Crystal  Symmetry  System  Theory  Result
yttrium germanide Y₃Ge₂  No. 127  -  r2SCAN  energy of formation -0.89 eV per atom
As₄Hg₂SiSn (110) surface  No. 82  -  r²SCAN+rVV10  surface energy 0.63 J/m²
Ti4CN3  R-3m  -  r2SCAN  density 5.29 g/cm³; energy above competing phases 11 meV/atom; cohesive energy 6.81 eV/atom; states at Fermi level 0.35 per eV per atom
Zr6FeAl2  P-62m  -  r2SCAN  bulk modulus 101 GPa
sodium thallium gadolinium chloride Na₂TlGdCl₆  No. 4  (010) facet  r2SCAN  surface energy 0.19 J/m²
gallium aluminum telluride Ga₂AlTe₃  No. 12  -  the study of doping limits (r²SCAN+rVV10, against HSE06's band edges)  n-type doping limit below the conduction-band bottom 0.161 eV; p-type doping limit above the valence-band top -0.36 eV
Ni5GeP  P4/mmm  (101) surface, no spin  r2SCAN  surface energy 1.87 J/m²
Ba15Cu8ScO24  P1  -  r²SCAN+U  bulk modulus 82 GPa
magnesium hafnium gold nitride Mg₁₅Hf₄₈AuN₁₆  No. 42  -  r2SCAN  density 10.99 g/cm³; energy above competing phases 100 meV/atom; cohesive energy 5.90 eV/atom; states at Fermi level 0.52 per eV per atom
Zr7In3N2  Cmmm  dilute Sn solute  r2SCAN  heat of solution of Sn -0.83 eV; heat of solution of Sn at saturation 0.39 eV; change of volume by one atom of Sn -0.1 Å³
zirconium selenide ZrSe₃  No. 11  (103̄) facet  r²SCAN+rVV10  surface energy 0.33 J/m²
manganese platinum arsenide MnPt₅As  No. 123  -  r2SCAN  energy of formation -0.43 eV per atom
scandium osmium carbide Sc₃OsC₄  No. 71  (001) facet  r²SCAN+rVV10  work function 2.24 eV
intermetallic RhIr₃  No. 187  -  r2SCAN  energy of the cheapest swap of two unlike atoms -0.12 eV
scandium titanium nitride ScTi₄N₆  No. 63  isolated Ca impurity  r2SCAN  heat of solution of Ca -2.71 eV; heat of solution of Ca at saturation -0.10 eV; change of volume by one atom of Ca 4.2 Å³
AsIn₃O₇  No. 11  -  r2SCAN  volume 11.4 Å³ per atom